DFT results

Calculations on gaseous Rh(acac)(C2H4)⁺ (doublet, cation of: (acetylacetonato)(ethylene)rhodium) with ωB97X-D3(BJ) yield a minimum Rh–O distance between central atom and ligand of 1.928 Å, a longest Rh–O distance from the central atom to a ligand of 1.950 Å, a distance from central Rh to ligand C of 2.223 Å, a smallest C2H4-Rh-O angle of 89 degrees, a largest C2H4-Rh-O angle of 176 degrees and an O–Rh–O valence angle of 95 deg.
Calculations on gaseous Rh(hfac)(CO)⁻ (doublet, anion of: carbonyl(hexafluoroacetylacetonato)rhodium) with ωB97X-D3(BJ) yield a minimum Rh–O distance between central atom and ligand of 2.172 Å, a longest Rh–O distance from the central atom to a ligand of 2.370 Å, a distance from central Rh to ligand C of 1.800 Å, a minimum C-Rh-O angle of 107 deg, a max. bond angle C-Rh-O of 171 deg and an O–Rh–O valence angle of 82 deg.
Calculations on gaseous Rh(thd)(CO) (name: carbonyl(2,2,6,6-tetramethyl-3,5-heptanedionato)rhodium) with ωB97X-D3(BJ) yield a minimum Rh–O distance between central atom and ligand of 1.978 Å, a longest Rh–O distance from the central atom to a ligand of 1.989 Å, a distance from central Rh to ligand C of 1.851 Å, a minimum C-Rh-O angle of 90 deg, a max. bond angle C-Rh-O of 177 deg and an O–Rh–O valence angle of 93 deg.